Relaxed structures from a DFT study of an O vacancy near the interface of Al2SiO5 on GaN(0001)

They can include metastable forms and reference structures, such as a clean host or a free molecule. Learned potentials proposed many of the starting structures, and made any amorphous part.

A periodic cell (Al60Ga150H8N150O151Si30, charge +2), relaxed in HSE06:
549
Lattice="11.037 11.47 0 -11.92 11.47 0 0.5053 -0.5656 23.5528" pbc="T T T"
N -3.415 5.529 0.033
N -4.246 8.585 0.01
N 1.017 10.138 0.024
N -8.328 12.387 0.044
N 3.136 12.385 0.015
N 2.245 15.408 0.038
N 0.487 1.657 0.088
N 2.71 3.968 0.109
N -1.188 7.839 0.055
N 7.234 8.576 0.089
N -10.48 10.13 0.059
N -2.1 10.865 0.06
N 9.39 10.859 0.117
N 0.012 13.135 0.064
N -3.848 17.018 0.105
N -1.644 19.329 0.091
Ga 3.636 7.551 0.532
Ga -5.627 9.819 0.545
Ga -3.465 12.195 0.484
Ga 4.934 12.894 0.5
Ga -6.534 12.966 0.502
Ga 7.129 15.174 0.452
Ga 4.052 15.947 0.518
Ga 3.199 18.976 0.513
Ga -0.81 2.988 0.618
Ga 1.421 5.291 0.639
Ga -1.605 5.993 0.593
Ga -4.781 6.813 0.593
Ga 0.587 8.334 0.649
Ga 5.852 9.787 0.639
Ga -8.649 10.54 0.595
Ga 2.821 10.552 0.611
Ga 8.038 12.163 0.582
Ga -4.348 15.202 0.575
Ga -7.408 15.996 0.611
Ga 0.967 16.767 0.628
Ga -2.056 17.489 0.643
Ga -2.55 9.071 0.694
Ga -11.8 11.37 0.742
Ga -0.335 11.37 0.702
Ga 1.786 13.647 0.675
Ga -9.659 13.666 0.715
Ga -1.25 14.479 0.654
Ga -5.226 18.275 0.666
Ga 0.142 19.8 0.68
Ga -2.988 20.545 0.765
N 7.135 15.187 2.432
N -1.662 6.027 2.544
N -4.765 6.796 2.543
N 3.619 7.563 2.53
N -5.633 9.872 2.508
N 8.036 12.145 2.528
N -3.453 12.157 2.466
N -6.523 12.915 2.483
N 4.953 12.907 2.461
N -4.322 15.207 2.537
N 4.073 15.936 2.483
N 3.177 19.01 2.509
N -0.804 2.968 2.566
N 1.428 5.291 2.583
N 0.562 8.329 2.577
N -2.539 9.091 2.61
N 5.845 9.856 2.579
N -8.716 10.606 2.555
N 2.763 10.609 2.56
N -0.347 11.371 2.617
N -9.624 13.661 2.631
N 1.849 13.654 2.594
N -1.236 14.449 2.596
N -7.406 15.972 2.573
N 0.989 16.753 2.573
N -2.096 17.508 2.595
N -5.197 18.269 2.613
N 0.121 19.795 2.607
N -11.82 11.37 2.654
N -2.975 20.563 2.674
Ga -3.445 5.507 3.137
Ga 5.391 14.685 3.143
Ga 4.502 17.736 3.141
Ga 0.525 1.699 3.248
Ga -2.577 2.469 3.165
Ga 2.754 3.997 3.207
Ga -0.34 4.757 3.191
Ga 4.944 6.289 3.196
Ga 1.886 7.059 3.226
Ga -1.212 7.808 3.203
Ga -4.329 8.581 3.178
Ga 7.161 8.576 3.247
Ga -7.395 9.323 3.165
Ga 4.075 9.327 3.207
Ga -10.466 10.108 3.249
Ga 0.999 10.11 3.227
Ga -2.135 10.89 3.2
Ga -5.207 11.648 3.159
Ga 6.27 11.642 3.184
Ga -8.272 12.385 3.203
Ga 3.197 12.391 3.192
Ga 0.081 13.165 3.236
Ga -3.014 13.93 3.182
Ga -6.088 14.695 3.181
Ga 2.31 15.454 3.178
Ga -0.778 16.233 3.225
Ga -3.874 16.987 3.213
Ga 1.447 18.522 3.232
Ga 9.362 10.885 3.26
Ga -1.644 19.281 3.261
N -2.561 2.467 5.115
N -0.334 4.753 5.134
N -3.443 5.512 5.096
N -6.541 6.275 5.101
N -1.216 7.821 5.147
N -4.332 8.582 5.128
N -7.408 9.338 5.13
N -2.12 10.889 5.143
N -5.203 11.644 5.121
N 6.275 11.646 5.138
N 3.191 12.4 5.143
N -2.999 13.929 5.139
N -6.087 14.698 5.142
N 5.388 14.695 5.096
N 2.304 15.454 5.135
N 0.538 1.696 5.191
N 2.749 3.99 5.16
N 4.952 6.29 5.154
N 1.877 7.059 5.168
N 7.163 8.585 5.19
N 4.075 9.341 5.162
N -10.487 10.114 5.193
N 0.988 10.12 5.169
N 9.368 10.885 5.196
N -8.289 12.395 5.16
N 0.097 13.165 5.179
N -0.776 16.228 5.171
N -3.872 16.99 5.169
N 1.427 18.526 5.177
N -1.653 19.293 5.205
Ga -3.888 3.734 5.749
Ga -1.671 6.024 5.735
Ga -4.779 6.789 5.737
Ga 0.103 -0.089 5.834
Ga 2.313 2.211 5.809
Ga -0.793 2.978 5.773
Ga 4.511 4.512 5.79
Ga 1.43 5.269 5.78
Ga 6.712 6.797 5.803
Ga -7.835 7.559 5.788
Ga 3.644 7.558 5.815
Ga 0.554 8.334 5.792
Ga -2.564 9.095 5.752
Ga 8.926 9.095 5.826
Ga -5.653 9.858 5.774
Ga 5.836 9.858 5.806
Ga -8.719 10.61 5.818
Ga 2.757 10.616 5.806
Ga -0.354 11.379 5.799
Ga -3.444 12.151 5.783
Ga 8.04 12.163 5.79
Ga -6.527 12.916 5.778
Ga 4.95 12.922 5.771
Ga 1.868 13.675 5.797
Ga -1.233 14.442 5.784
Ga -4.322 15.202 5.785
Ga 4.067 15.973 5.762
Ga 0.994 16.737 5.795
Ga -2.104 17.502 5.801
Ga 0.115 19.807 5.839
N -0.784 2.982 7.719
N -3.89 3.732 7.699
N 4.505 4.523 7.749
N 1.433 5.278 7.725
N -1.664 6.026 7.674
N -4.792 6.793 7.69
N -7.841 7.562 7.739
N 0.564 8.351 7.738
N -2.568 9.097 7.698
N -5.66 9.865 7.731
N -3.435 12.149 7.735
N 8.052 12.167 7.735
N -6.537 12.923 7.728
N 4.942 12.933 7.716
N -1.223 14.442 7.738
N -4.319 15.2 7.746
N 4.054 15.977 7.717
N 0.995 16.743 7.747
N -2.097 17.504 7.749
N 0.096 -0.087 7.794
N 2.309 2.218 7.779
N 6.715 6.803 7.757
N 3.652 7.553 7.764
N 8.926 9.097 7.778
N 5.84 9.863 7.758
N -8.73 10.613 7.784
N 2.756 10.615 7.765
N -0.364 11.38 7.758
N 1.863 13.671 7.769
N 0.116 19.826 7.794
Ga -0.328 4.766 8.331
Ga -3.442 5.534 8.275
Ga -1.226 7.822 8.28
Ga -4.332 8.573 8.333
Ga -5.21 11.653 8.348
Ga 6.276 11.667 8.339
Ga -3.875 17.002 8.347
Ga 0.525 1.71 8.382
Ga -2.544 2.485 8.352
Ga 2.745 4.021 8.401
Ga -6.546 6.278 8.394
Ga 4.967 6.286 8.441
Ga 1.879 7.055 8.375
Ga 7.161 8.581 8.419
Ga -7.41 9.325 8.425
Ga 4.081 9.328 8.415
Ga 0.983 10.138 8.4
Ga -2.134 10.857 8.388
Ga 9.352 10.883 8.415
Ga -8.286 12.395 8.398
Ga 3.203 12.392 8.39
Ga 0.085 13.16 8.38
Ga -2.98 13.926 8.364
Ga -6.109 14.709 8.356
Ga 5.375 14.717 8.353
Ga 2.307 15.467 8.39
Ga -0.768 16.225 8.356
Ga 1.441 18.532 8.395
Ga -1.656 19.295 8.387
Ga -10.489 10.14 8.47
N -3.428 5.552 10.201
N -1.209 7.818 10.191
N 0.511 1.723 10.344
N -2.528 2.518 10.311
N -0.311 4.775 10.277
N 1.873 7.067 10.313
N -4.342 8.559 10.273
N -5.213 11.679 10.287
N 6.273 11.7 10.26
N -2.959 13.926 10.335
N -6.125 14.72 10.307
N 5.365 14.736 10.306
N -0.75 16.216 10.31
N -3.862 16.992 10.292
N 1.433 18.539 10.335
N -1.642 19.277 10.33
N 2.731 4.042 10.383
N 4.99 6.272 10.421
N 7.158 8.574 10.381
N -7.409 9.302 10.386
N 4.087 9.303 10.365
N 0.969 10.179 10.383
N -2.165 10.844 10.366
N 9.317 10.897 10.379
N -8.29 12.399 10.366
N 3.21 12.381 10.364
N 0.074 13.153 10.355
N 2.29 15.46 10.37
N 4.47 17.727 10.365
N -10.501 10.18 10.485
Ga -3.885 3.802 10.825
Ga -1.656 6.061 10.772
Ga 0.526 8.345 10.826
Ga -4.334 15.201 10.801
Ga 2.289 2.228 10.877
Ga -4.777 6.777 10.867
Ga -5.631 9.863 10.909
Ga 5.846 9.902 10.939
Ga 7.999 12.216 10.923
Ga -6.528 12.924 10.925
Ga 4.972 12.936 10.933
Ga 1.86 13.652 10.889
Ga 0.992 16.776 10.947
Ga -2.089 17.493 10.861
Ga 0.015 -0.032 11.023
Ga -0.775 3.037 10.959
Ga 4.497 4.517 11.042
Ga 1.4 5.329 11.005
Ga 6.76 6.79 11.021
Ga -2.567 9.001 10.956
Ga 8.932 9.069 11.045
Ga 2.783 10.576 11.011
Ga -0.43 11.385 10.999
Ga -3.467 12.145 10.95
Ga -1.207 14.464 10.962
Ga 4.047 15.968 11.046
Ga 0.11 19.81 10.955
Ga -7.86 7.531 11.118
Ga 3.625 7.534 11.074
Ga -8.665 10.609 11.098
H -2.388 8.68 12.45
O -1.705 5.768 12.605
O 0.483 8.362 12.629
H 9.137 8.946 12.558
O -5.318 10.189 12.637
O 5.95 10.463 12.638
O 2.257 2.122 12.743
O -3.913 3.855 12.684
O -4.667 6.402 12.66
O -4.364 15.132 12.673
O -2.134 17.01 12.693
O 3.488 7.062 12.817
O 3.065 10.315 12.807
O 7.884 12.602 12.793
O -6.459 13.227 12.806
O 5.025 13.32 12.802
O 1.84 13.421 12.768
O 0.334 19.702 12.783
O -0.378 0.428 12.863
O -0.372 3.216 12.852
O 4.246 4.177 12.935
O 1.108 5.486 12.927
O -8.095 10.567 12.855
O -0.829 11.811 12.875
O -3.549 12.431 12.854
O -0.764 14.605 12.885
O 3.655 15.611 12.929
O 0.753 16.954 12.852
O -4.782 17.965 12.851
O 3.052 18.625 12.915
Al -3.265 5.433 13.417
Al -4.807 13.57 13.431
Al 6.673 13.773 13.42
Al -3.736 16.63 13.374
Al 0.609 1.844 13.492
Al -0.488 4.877 13.545
Al 0.185 13.201 13.488
Al -0.731 16.288 13.475
Al -8.035 13.729 13.586
Al 3.441 13.667 13.618
Al 2.277 6.486 13.841
Al 9.062 11.704 13.799
Al 1.65 18.18 13.814
Al -2.363 11.552 13.879
Si 0.492 8.777 14.129
O -3.192 9.938 14.086
Si -4.902 9.959 14.134
Si 6.38 10.093 14.117
O 8.067 10.219 14.145
Si 0.043 20.393 14.215
Al -5.161 6.952 14.285
Si 2.665 10.7 14.278
O -10.054 10.214 14.412
O 1.07 10.282 14.386
Si -8.552 10.847 14.356
Si 4.456 4.758 14.469
Al 6.631 7.126 14.505
O 5.84 8.638 14.492
Si 3.727 16.208 14.46
O -2.331 4.436 14.626
O -3.381 6.885 14.627
O 3.29 12.182 14.64
O -1.436 20.708 14.648
O -5.458 8.569 14.705
O -8.439 12.417 14.685
O 5.697 5.647 14.839
O 5.039 17.004 14.847
O 1.445 7.655 14.933
O -0.857 8.36 14.913
Al -2.614 8.435 14.98
O -3.351 16.183 14.986
O 3.082 5.442 15.118
O -4.614 13.799 15.095
O 6.606 14.033 15.103
O -7.634 14.701 15.119
O 3.476 14.692 15.147
O 2.44 17.005 15.132
O 0.619 19.062 15.072
O 0.84 1.852 15.161
O -5.293 11.105 15.18
O 5.912 11.151 15.231
O 0.462 13.158 15.152
O -0.79 16.767 15.213
O -3.746 18.968 15.201
O -0.282 5.512 15.347
Al 8.872 9.056 15.286
O 9.33 12.468 15.279
O -2.014 12.051 15.483
O 3.248 10.114 15.728
O -7.85 10.322 15.809
Si -1.716 4.928 16.007
Si -2.192 16.315 16.027
Al 4.527 11.458 16.145
Al 0.278 7.018 16.231
Al -0.412 18.287 16.433
O -2.895 9.119 16.501
Al 0.491 12.2 16.525
Al 1.186 1.032 16.572
Al -6.233 11.022 16.636
Si -5.112 13.874 16.576
Si 6.21 13.93 16.618
Al -1.897 1.771 16.722
O 8.607 9.963 16.743
Al -8.045 13.821 16.686
O -1.359 3.525 16.843
O -10.636 10.75 16.83
O -6.464 12.925 16.804
O 4.769 13.121 16.826
Al 2.972 13.97 16.816
O -1.82 14.913 16.77
O 0.636 10.497 16.934
O 1.691 3.639 17.045
Al 2.797 5.044 16.964
O -2.192 6.074 16.973
Al -2.448 12.543 17.03
O 1.304 14.985 17.011
Al 2.288 16.571 17.034
O -2.156 17.629 17.021
O 2.185 12.374 17.181
O -5.262 15.315 17.22
O 1.532 6.293 17.302
Al 2.507 10.519 17.34
Al -8.786 10.704 17.339
O -9.117 12.554 17.308
O -0.811 19.777 17.278
O 7.467 13.112 17.404
O 6.143 15.284 17.448
O 0.941 17.703 17.425
O -0.328 8.039 17.527
O -4.069 13.027 17.563
O 4.06 3.873 17.676
O 3.907 6.627 17.743
Al -0.295 14.716 17.66
O 3.352 18.029 17.738
O -0.177 1.524 17.821
Al 0.201 3.397 17.787
O -4.897 6.743 17.793
O 6.7 6.851 17.813
O -4.966 10.057 17.808
Si -0.039 21.015 17.85
Si -3.379 9.578 17.908
O 4.169 10.752 17.924
O -0.695 12.818 17.86
O 3.505 15.328 17.861
O -9.472 9.099 18.097
Si 0.309 9.358 18.076
O -7.251 10.789 18.191
Al -3.479 18.264 18.237
Al -3.207 6.634 18.32
O 1.964 9.048 18.268
Si 8.205 9.978 18.267
O -2.561 11.073 18.251
Al 2.403 7.317 18.467
Al 1.897 18.846 18.452
Si -6.268 6.806 18.585
Si 5.307 6.909 18.585
Al -6.329 15.562 18.581
O 6.73 10.681 18.65
Al 5.046 15.345 18.782
O -3.136 8.349 18.924
O 8.477 8.495 18.851
O 8.861 11.446 18.851
O -0.658 15.565 19.129
O -0.649 21.781 19.094
Al -6.095 9.988 19.224
Al 5.197 10.064 19.16
Al 7.379 12.689 19.209
O -0.266 4.112 19.281
O -6.624 8.234 19.318
O 4.915 8.337 19.327
O -0.303 10.15 19.296
Al -1.218 11.585 19.309
Al 10.491 11.809 19.26
O -3.129 16.808 19.262
O -2.742 5.286 19.425
Al -4.401 13.207 19.434
O -2.792 14.035 19.504
O 5.367 5.583 19.575
O -5.733 14.303 19.637
O 4.854 16.945 19.594
O -2.428 2.528 19.67
Si -2.198 15.586 19.655
Si -1.815 4.076 19.827
O 5.911 13.844 19.792
O -4.829 11.555 19.992
O 2.075 6.982 20.079
O 1.585 18.469 20.053
O -0.598 0.952 20.92
O -1.286 12.372 20.918
O 5.478 10.344 20.983
O -6.128 9.975 21.063
O 7.466 12.301 21.072
O 3.99 14.407 21.1
O 1.484 2.58 21.33
O 2.365 4.734 21.31
O -2.046 7.334 21.298
O -5.119 7.423 21.312
O 3.022 9.23 21.302
O -3.453 9.832 21.336
O -10.09 11.092 21.311
O 1.256 11.12 21.299
O 0.873 14.061 21.311
O -1.836 15.338 21.292
O 1.766 16.24 21.303
O -2.554 18.761 21.332
O -1.38 3.736 21.406
O 6.322 7.547 21.354
O -8.574 8.972 21.401
O 8.051 9.8 21.393
O -4.284 13.467 21.368
O -7.295 14.068 21.438
Si 5.587 14.396 21.399
O 6.249 15.849 21.372
Al -2.008 1.939 21.464
Al -5.831 5.816 21.488
Al 5.646 5.903 21.549
O 0.292 5.994 21.477
Si 2.427 6.35 21.513
O 4.046 6.75 21.52
Al -6.882 8.387 21.519
Al 4.65 8.516 21.529
O 0.334 8.603 21.452
Si -4.735 10.779 21.474
Al -2.514 13.653 21.533
O -5.25 15.972 21.519
O -0.182 17.551 21.493
Si 1.928 17.861 21.5
O 3.583 18.106 21.507
O -0.256 20.172 21.474
Al 0.456 4.203 21.586
Si -5.685 14.424 21.553
Al -0.055 15.757 21.603
Al -3.548 8.11 21.652
Si 6.909 10.86 21.688
Al 0.957 0.997 21.8
Al 3.088 3.228 21.819
Al 7.915 8.108 21.756
Si -9.96 9.582 21.842
Si 1.563 9.623 21.804
Al 0.336 12.473 21.772
Al 2.461 14.738 21.767
Si -0.567 7.308 21.856
Si -1.073 18.827 21.891
H -2.908 4.997 22.569
H -1.601 10.225 22.596
H -7.879 11.833 22.578
H 3.581 11.769 22.552
H -3.38 16.471 22.64
H 9.893 10.219 22.654
N -4.75 11.119 23.242
N 5.855 14.025 23.173
N 2.317 6.524 23.372
N 6.762 11.038 23.423
N 8.979 13.337 23.375
N -2.461 13.41 23.428
N -5.605 14.173 23.445
N 1.864 17.991 23.38
N 0.221 4.156 23.523
N 5.47 5.729 23.545
N -6.842 8.71 23.483
N 4.645 8.766 23.482
N -0.246 15.653 23.532
N 5.046 17.129 23.48
